First-principles data

r2SCAN+D3(BJ) predicts that hcp Cd (remark: doubtful: the k-mesh, or the interpolation on it, may be too coarse) has a density of states within about 0.2 eV of the Fermi level of 0.204 states/eV per atom and a mean Fermi velocity of 15.02 10⁵ m/s.